DFT results

At the SCAN level, Te substituting for P (site 1 of 4) in InGa3P4 [R3m] (1 in 16) (remark: doubtful: it includes the strain energy of another functional's geometry) shows a substitution energy of 1.7 eV. According to DFT-PBE, a (110)-oriented surface of CoNiAl₂ intermetallic [P4/mmm] (4.0 Å film) has a density of states within about 0.2 eV of the Fermi level of 0.805 states/eV per atom. According to PBE0@PBE, a (010)-oriented surface of indium gallium aluminum phosphide (InGa₂AlP₄) [Cm] (7.9 Å film) has a computed band gap of 2.7 eV. According to DFT-PBE, a (11-20)-oriented surface of cadmium mercury selenide (CdHgSe₂) [P3m1] (4.3 Å film) has an electron affinity of 3.5 eV. At the DFT-PBEsol level, a (11-20)-oriented surface of CuPt-ordered Ga₂AsSb (8.3 Å film) shows an electron affinity of 4.0 eV. According to AM05, Ni₄AuCuSn₂ intermetallic [R-3m] has a density of states within about 0.4 eV of the Fermi level of 0.546 states/eV per atom. At the PBEsol+D3 level, Sb2S2BrI [Pmn21] shows a mean electron effective mass of 0.37 electron masses. According to r2SCAN+D3(BJ), a 2D sheet of zinc cadmium chloride (Zn₃CdCl₈) [R-3m] (2 layers) has a mean distance to the nearest neighbour of 2.481 Å, a height between the outermost atoms of 8.681 Å and a mean spacing of the layers of 5.891 Å. At the GLLB-SC level, hafnium tin selenide (HfSnSe₄) [C2/m] shows a mean electron effective mass of 0.63 electron masses. At the DFT (LDA) level, neutral W on the Mo site (W_Mo) (site 1 of 2) in tungsten molybdenum selenide (WMo₃Se₈) [P-6m2] (48-atom cell) shows a computed widest gap near the Fermi level of 0.818 eV and a computed gap between filled and empty levels of 0.818 eV. At the r2SCAN+D3(BJ) level, a neutral interstitial O atom (Oᵢ) in lanthanum palladium germanide (LaPd₂Ge₂) [I4/mmm] (25-atom cell) shows a density of states within about 0.4 eV of the Fermi level of 0.477 states/eV per atom. At the BLYP level, a (100)-oriented surface of HfTi₂ intermetallic [C2/m] (7.3 Å film) (remark: doubtful: it includes the strain energy of another functional's geometry) shows a surface energy of 1.4 J/m². At the rev-vdW-DF2 level, a neutral Ta vacancy (10-fold site) in Ta3GeSi5 [C2] (27-atom cell, from the pure elements) (remark: doubtful: it includes the strain energy of another functional's geometry) shows a formation energy of 3.0 eV. At the DFT-PBE level, a (10-10)-oriented surface of Y₂In intermetallic [P6₃/mmc] (13.8 Å film) (remark: doubtful: it includes the strain energy of another functional's geometry) shows a surface energy of 1.1 J/m². According to DFT (r2SCAN), In₂GaAl₃SbAs₅ [Cm] has a mean distance from Sb to its 4 nearest neighbours of 2.648 Å and a mean distance from As to its 4 nearest neighbours of 2.537 Å. At the DFT-PBEsol level, Au₂InSnBi₂ intermetallic [R3m] shows a lattice constant a of 4.719 Å, a lattice constant c of 24.44 Å, a density of 11.05 g/cm³, a mean distance to the nearest neighbour of 2.919 Å and a shortest distance between two atoms of 2.898 Å.